DFT results

When RuFeP₂ in P2₁/m is calculated with DFT-r2SCAN, the DOS within ~0.2 eV of E_F is 0.310 states/eV per atom, the near-E_F spin polarization is -17.67 % and the maximum local spin moment is 0.589 μ_B.
When SnGe₂SSe₂ in Imm2 is calculated with DFT-HSE06, the calculated electronic band gap is 0.18 eV.
When Co₆PdNi in Pmm2 is calculated with PBEsol+DMFT, the highest long-lived on-site d-electron moment in the paramagnetic (PM) phase is 0.963 μ_B, the largest equal-time local magnetic moment of any d shell is 1.678 μ_B and the mass enhancement factor is 2.423.
When YGe₂ in I4₁/amd (+2% biaxial strain in the (001) plane, other dimensions held) is calculated with DFT (LDA), the DOS within ~0.2 eV of E_F is 0.326 states/eV per atom, the strain-induced change in total energy is 9.679 meV atom⁻¹ and the mean in-plane stress σ_∥ (positive = tensile) is 3.600 GPa.
When ZnAg₂SiTe₃S in P1 is calculated with DFT-PBEsol, the isotropic aggregate V_S is 1.782 km/s and the elastic-constant Debye temperature T_D is 200.0 K.
When Ga₂BPAs₂ in Imm2 (+3% biaxial strain in the (001) plane, other dimensions held) is calculated with evGW0@r²SCAN, the calculated electronic band gap is 1.05 eV.
When C₂₆H₁₆O₂ in P2₁/c (+1% biaxial strain in the (010) plane) is calculated with B1WC, the calculated electronic band gap is 2.69 eV.
When ZrGe₂O₆ in P-31m is calculated with DFT-PBEsol, the lowest Γ-point phonon frequency excluding acoustic modes (imaginary reported as negative) is 173.3 cm⁻¹.